DFT results

compound; system; method; remark; Hf 4f7/2 chemical shift referenced to the hafnium atom bonded to 4 Cl in the free HfCl4 molecule [eV]; initial-state term of ΔEB(Hf 4f7/2) relative to Hf attached to 4 Cl in HfCl4 gas [eV]; final-state contribution to the Hf 4f7/2 core-level shift relative to Hf bonded to 4 Cl in gas-phase HfCl4 [eV]
hydroxylated monoclinic HfO2(-111), with 2.3 terminal OH and 2.3 bridging OH per nm²; Hf atom (bonded to 4 Cl, and to 2 O of the surface) of intact adsorbed HfCl4, coverage 0.76 per nm²; r²SCAN ΔSCF on r²SCAN+rVV10 geometries; "not checked against measurements; partly dissociated, with a bond stretched by over 18%; at best metastable, as a reacted form is lower; a bond of the surface opens; less sure for a transition metal in a compound"; -2.26; -1.11; -1.15